DFT results

[r²SCAN+rVV10] wurtzite AlN with Sc on 33.3% of the cation sites, with the dopants filling adjacent basal planes in turn, stress-free, Al32Sc16N48 cell, lowest unconstrained path found for polarization reversal in 48 formula units (remark: not checked against measurements): polarization switching barrier = 61.9 meV per formula unit
[r2SCAN] polar orthorhombic (Pca21) HfO2 with Ce on 6.25% of the cation sites, (001) film at -3% biaxial strain, one quasi-random Hf30Ce2O64 cell, uniform polarization reversal through the tetragonal structure (remark: not checked against measurements): polarization switching barrier = 76.8 meV per formula unit, energy of the switched state relative to the initial state, with the dopant sites unchanged = 3.5 meV per formula unit, spontaneous polarization P_s (half the switched charge along c) = 59.0 μC cm⁻²